When the elementary step cyclo[CCCH2CH2CCHCH2CH2]* + O* -> cyclo[CCCH2CH2CHCCH2CH]* + OH* on the Ir(211) surface is calculated with r2SCAN+rVV10//rev-vdW-DF2 (remark: the same calculation in rev-vdW-DF2 missed its lab check; the barrier may be too low, as DFT didn't follow the whole path), the activation barrier from the separately adsorbed reactants is 2.24 eV.
When the reaction Ru(CH2CHCH2)2(cod)* + O* → Ru(cyclo[CCH2CH2CHCHCH2CH2CH])(CH2CHCH2)2* + OH* on Ru(0001) (cod: 1,5-cyclooctadiene) is calculated with rev-vdW-DF2 (remark: this method missed its lab check), the activation barrier from the separately adsorbed reactants is 1.41 eV.
We ran r2SCAN+rVV10//rev-vdW-DF2 on the Langmuir–Hinshelwood reaction between Al(N(CH3)2)2* and RhCl3* yielding Al(N(CH3)2)2Cl* and RhCl2* on the Al/Rh-terminated RhAl(110) slab (remark: the same calculation in rev-vdW-DF2 missed its lab check; the path may rise further; only an estimate, as no saddle converged) and found that its activation barrier from the separately adsorbed reactants is 0.35 eV.
When the elementary step *Al(CH3)3 + *MoBr4 → *Al(CH3)3Br + *MoBr3 on the Mo(110) surface is calculated with optB88-vdW//rev-vdW-DF2 (remark: the same calculation in rev-vdW-DF2 missed its lab check; close to its periodic image, so may depend on the cell's size; only an estimate, as no saddle converged; a reactant or product has no intact minimum), the activation barrier from the separately adsorbed reactants is 0.23 eV.
When Al(C2H5)3Cl* + RuCl3* → Al(C2H5)2Cl* + Ru(C2H5)Cl3* on RuAl(100) (Al termination) is calculated with RPBE//rev-vdW-DF2 (remark: a pose with a barely broken bond is lower; a bond is so stretched that an adsorbate may be little more than its pieces; close to its periodic image, so may depend on the cell's size; the barrier may be far too high, as the path may not begin at the reactant's lowest pose; only an estimate, as no saddle converged), the activation barrier from the separately adsorbed reactants is 1.82 eV.
When the reaction Rh(MeCp)(chd)* + O* → Rh(cyclo[CH2CHCHCHCHCH])(MeCp)* + OH* on Rh(111) (chd: 1,3-cyclohexadiene) is calculated with optB88-vdW//rev-vdW-DF2 (remark: the same calculation in rev-vdW-DF2 missed its lab check), the activation barrier from the separately adsorbed reactants is 1.18 eV.
We ran RPBE//rev-vdW-DF2 on the reaction Mo(N(CH3)2)N* + H* → MoN* + HN(CH3)2* on Mo/N-terminated β-Mo2N(001) (remark: the saddle is only one stage's, and another may be higher; DFT didn't follow the whole path) and found that its activation barrier from the separately adsorbed reactants is 1.71 eV.
When the conversion of adsorbed CCCHCHO and adsorbed oxygen into adsorbed CCCHCO and adsorbed OH on Cu(111) is calculated with rev-vdW-DF2 (remark: this method missed its lab check), the activation barrier from the separately adsorbed reactants is 1.42 eV.
We ran rev-vdW-DF2 on the reaction of adsorbed WF2 with adsorbed H to form adsorbed WF and adsorbed HF on the Si-terminated (112) surface of WSi2 in the tetragonal structure (remark: this method missed its lab check; the saddle is only one stage's, and another may be higher; DFT didn't follow the whole path) and found that its activation barrier from the separately adsorbed reactants is 1.23 eV.
We ran rev-vdW-DF2 on the reaction Ta(CH3)3Cl2* + Al* → Ta(CH3)3Cl* + AlCl* on Al-terminated Al3Ta(110) (remark: this method missed its lab check; an adsorbed state has a lower form, perhaps behind a barrier; the path may rise further; only an estimate, as no saddle converged) and found that its activation barrier from the separately adsorbed reactants is 0.12 eV.
When the surface reaction iPr-amd(ads) + H2O(ads) → HiPr-amd(ads) + OH(ads) on Co(0001) (HiPr-amd: N,N'-diisopropylacetamidine, iPr-amd: N,N'-diisopropylacetamidinate) is calculated with optB88-vdW//rev-vdW-DF2 (remark: the same calculation in rev-vdW-DF2 missed its lab check), the activation barrier from the separately adsorbed reactants is 0.34 eV.
When the reaction SiBr* + H* → HBr* + Si* on Si/Ti-terminated C54-TiSi2(131) (axes a < b < c) is calculated with r2SCAN+rVV10//rev-vdW-DF2 (remark: the same calculation in rev-vdW-DF2 missed its lab check; a lower minimum lies just before the saddle; the saddle is mainly another motion than the bond's breaking; the top lies below the separated reactants or products), the activation barrier from the separately adsorbed reactants is 0.22 eV.
We ran rev-vdW-DF2 on the Al(CH3)2ClI* + ScI2* → Al(CH3)ClI* + Sc(CH3)I2* step on the (111) surface of Al3Sc with mixed Al/Sc termination (remark: this method missed its lab check; close to its periodic image, so may depend on the cell's size; the barrier may be too low, as DFT didn't follow the whole path; a lower minimum lies just before the saddle; only an estimate, as no saddle converged) and found that its activation barrier from the separately adsorbed reactants is 1.11 eV.
We ran optB88-vdW//rev-vdW-DF2 on the surface step Al(CH3)3I* + Cu* ⟶ Al(CH3)2I* + Cu(CH3)* on θ-CuAl2(001) terminated by Al (remark: the same calculation in rev-vdW-DF2 missed its lab check; the surface itself rearranges; only an estimate, as no saddle converged) and found that its activation barrier from the separately adsorbed reactants is 0.97 eV.
We ran optB88-vdW//rev-vdW-DF2 on the Langmuir–Hinshelwood step RuCl2(CO)3* + SiH3* → RuCl(CO)3* + SiH3Cl* on the mixed Ru–Si termination of RuSi(110) (structure type CsCl) (remark: the same calculation in rev-vdW-DF2 missed its lab check; a lower path, on which other bonds change too, may exist; a much lower path may exist) and found that its activation barrier from the separately adsorbed reactants is 1.57 eV.
We ran rev-vdW-DF2 on the reaction Al(N(CH3)2)* + H* → Al* + HN(CH3)2* on Al-terminated Al3Ti(110) (remark: this method missed its lab check; the saddle is only one stage's, and another may be higher; a lower minimum lies just before the saddle; DFT didn't follow the whole path) and found that its activation barrier from the separately adsorbed reactants is 1.26 eV.
We ran RPBE//rev-vdW-DF2 on MoOCl4_ads + H_ads → MoOCl3_ads + HCl_ads on the Si termination of hexagonal MoSi2(10-11) (remark: only an estimate, as no saddle converged) and found that its activation barrier from the separately adsorbed reactants is 1.50 eV.
We ran r2SCAN+rVV10//rev-vdW-DF2 on the reaction AlH(CH3)2* + NiCl2* → AlH(CH3)2Cl* + NiCl* on Al/Ni-terminated NiAl(110) (remark: the same calculation in rev-vdW-DF2 missed its lab check; only an estimate, as no saddle converged; further bonds break past the saddle) and found that its activation barrier from the separately adsorbed reactants is 1.11 eV.
When the reaction H2O2* + Cl* → OOH* + HCl* on Ni(111) is calculated with r2SCAN+rVV10//rev-vdW-DF2 (remark: the same calculation in rev-vdW-DF2 missed its lab check; only an estimate, as no saddle converged; a reactant or product has no intact minimum), the activation barrier from the separately adsorbed reactants is 0.94 eV.
When the formation of Ti(N(CH3)2)2Cl* and AlClI2* from Ti(N(CH3)2)2Cl2* and AlI2* on the Al termination of γ-TiAl(110) is calculated with rev-vdW-DF2 (remark: this method missed its lab check; a lower minimum lies just before the saddle), the activation barrier from the separately adsorbed reactants is 0.42 eV.
When the reaction ScCp2Cl* + H* → ScCpCl* + CpH* on Sc/Si-terminated ScSi(010) (axes c < a < b) is calculated with RPBE//rev-vdW-DF2 (remark: the saddle is only one stage's, and another may be higher; DFT didn't follow the whole path), the activation barrier from the separately adsorbed reactants is 1.36 eV.
We ran RPBE//rev-vdW-DF2 on the reaction NbF5* + SiCl3* → NbF4* + SiCl3F* on Si-terminated NbSi2(10-12) (remark: further bonds break past the saddle) and found that its activation barrier from the separately adsorbed reactants is 0.23 eV.